Computed values

aqueous etching reaction in which HF acts with H3PO4 to split the Si–N bond of Si(NH2)2F-NHSiH3 (a model cluster for Si3N4), 3 additional explicit water molecules, 1 M preassociated etchant, associative pathway by PBE0-D3(BJ)/SMD//B3LYP-D4 (remark: this method missed its lab check; in ωB97M-V/SMD it lies below a neighboring minimum, so is no barrier from that side) => TS2 free energy referenced to the free reactants (H-transfer step, T = 25 °C) -60.7 kJ/mol
MeSO3H adsorbed on amorphous SiO2 with 2.1 OSiMe3 and 2.1 OH per nm², coverage 0.69 per nm², intact by r²SCAN+rVV10 (remark: distant slab atoms move, so it may depend on the cell's size; one small patch, and a learned potential made the glass; the surface is metastable, as it has a lower form) => r_min(H···O), hydrogen bond O–H···O with adsorbate as H donor 1.70 Å, largest change in S-O bond length on adsorption -0.033 Å, largest change in O-H bond length on adsorption 0.027 Å